DFT results

CHGNet 0.3.0 (machine-learned potential) run on MoMgPbSrO6 (space group I-4) (remark: doubtful: the cell and its end members may not have kept one structure) finished: mixing enthalpy with respect to I4/m Sr2MgMoO6 and I4/m Pb2MgMoO6 = 0.142 meV/atom